At the harmonic transition-state theory on optB88-vdW//rev-vdW-DF2 level, the formation of AlCl2* and Cl* from AlCl3* on the Al/Sc-terminated Al3Sc(111) slab with Al preadsorbed at an areal density of 16.4 nm⁻² (slab cell with a surface area of 1.16 nm²) (remark: the same calculation in rev-vdW-DF2 missed its lab check on clean surfaces' barriers; the surface itself rearranges; an adsorbed state may be short-lived; may be too fast, as any rise to the separated fragments isn't counted; further bonds break past the saddle) shows a lg(k_fwd/s⁻¹) at 200 °C of 8.0, a lg(k_fwd/s⁻¹) at 300 °C of 8.9 and a lg(k_fwd/s⁻¹) at 400 °C of 9.5.

At the harmonic transition-state theory on RPBE//rev-vdW-DF2 level, the bond-breaking step that turns adsorbed CH3OH into adsorbed CH3O plus hydrogen adatom on Si/Ti-terminated Ti5Si3(0001) (remark: the program warned about an electronic state; the saddle is mainly another motion than the bond's breaking) shows a lg(k_fwd/s⁻¹) at 200 °C of 9.4, a lg(k_fwd/s⁻¹) at 300 °C of 9.9, a lg(k_fwd/s⁻¹) at 400 °C of 10.3, a lg(k_rev/s⁻¹) at 300 °C, site-normalised, unit coverages of -11.9 and a base-10 logarithm of the reactive sticking coefficient at 300 °C of -2.2.

According to harmonic transition-state theory on r2SCAN+rVV10//rev-vdW-DF2, MoO2Cl2(ads) → MoO2Cl(ads) + Cl(ads) on Mo(321) at a B precoverage of 16.2 nm⁻² (slab cell with a surface area of 1.11 nm²) (remark: the same calculation in rev-vdW-DF2 missed its lab check on clean surfaces' barriers; it may split as it lands; the barrier may be far too high, as the path may not begin at the reactant's lowest pose; the search may have missed a lower arrangement of the layer; may be too fast, as any rise to the separated fragments isn't counted) has a lg(k_fwd/s⁻¹) at 200 °C of 4.8, a lg(k_fwd/s⁻¹) at 300 °C of 6.2 and a lg(k_fwd/s⁻¹) at 400 °C of 7.2.

At the harmonic transition-state theory on RPBE//rev-vdW-DF2 level, CH3CH2CHC* → CH3CHCHC* + H* on Al/Cu-terminated θ-CuAl2(101) shows a lg(k_fwd/s⁻¹) at 200 °C of 2.6, a lg(k_fwd/s⁻¹) at 300 °C of 4.5, a lg(k_fwd/s⁻¹) at 400 °C of 5.7 and a lg(k_rev/s⁻¹) at 300 °C, site-normalised, unit coverages of 7.9.

According to harmonic transition-state theory on r2SCAN+rVV10//rev-vdW-DF2, the reaction Al(CH3)* → Al* + CH3* on Al-terminated γ-TiAl(110) precovered with 11.0 C per nm² (1.37 nm² cell) (remark: the same calculation in rev-vdW-DF2 missed its lab check on clean surfaces' barriers; the surface itself rearranges; the layer rearranges into a lower form than its reference; the layer has a lower arrangement that the search missed; the saddle has no imaginary mode on a rigid slab; counts from the reactant's rearranged layer; may include a further rebuilding of the surface; the slab's lower magnetic state isn't used; may be too fast, as any rise to the separated fragments isn't counted) has a lg(k_fwd/s⁻¹) at 200 °C of -0.8, a lg(k_fwd/s⁻¹) at 300 °C of 1.4 and a lg(k_fwd/s⁻¹) at 400 °C of 3.0.

According to harmonic transition-state theory on RPBE//rev-vdW-DF2, the reaction IrCl(CO)3* → IrCl(CO)2* + CO* on Si-terminated IrSi(011) (axes b < a < c) precovered with 7.6 I per nm² (slab cell with a surface area of 1.57 nm²) (remark: no saddle was found on the path; may be too fast, as any rise to the separated fragments isn't counted; the reactant is unbound in this method, so this means little) has a lg(k_fwd/s⁻¹) at 200 °C of 7.7, a lg(k_fwd/s⁻¹) at 300 °C of 9.1 and a lg(k_fwd/s⁻¹) at 400 °C of 10.1.

According to harmonic transition-state theory on RPBE//rev-vdW-DF2, the dissociation of adsorbed (CH3)3CNH2 into adsorbed CH3C(CH2)(CH3)NH2 and H on CH3-precovered Ru(0001) (5.9 CH3 per nm²) (slab cell with a surface area of 1.02 nm²) (remark: may be too fast, as any rise to the separated fragments isn't counted; the reactant is unbound in this method, so this means little) has a lg(k_fwd/s⁻¹) at 200 °C of 3.4, a lg(k_fwd/s⁻¹) at 300 °C of 5.0 and a lg(k_fwd/s⁻¹) at 400 °C of 6.1.

At the harmonic transition-state theory on r2SCAN+rVV10//rev-vdW-DF2 level, the reaction N2H4* + Cl* → NH2NH* + HCl* on Rh(211) precovered with 5.6 Cl per nm² (1.07 nm² cell) (remark: the same calculation in rev-vdW-DF2 missed its lab check on clean surfaces' barriers; the slab's lower magnetic state isn't used) shows a 200 °C forward rate constant per site at unit coverages, log10(k/s⁻¹) of -3.0, a 300 °C forward rate constant per site at unit coverages, log10(k/s⁻¹) of -0.1, a 400 °C forward rate constant per site at unit coverages, log10(k/s⁻¹) of 2.0 and a lg(k_rev/s⁻¹) at 300 °C, site-normalised, unit coverages of 5.4.